Computed values

r²SCAN predicts that the (101) surface plane of LiTaNb$_{2}$N$_{4}$ [Pmma] has a surface energy of 2.33 J m⁻².
r2SCAN+rVV10 gives the (210) surface plane of NaCl-type tin monoselenide (remark: perhaps lowered by a distortion) a surface energy of 0.34 J m⁻².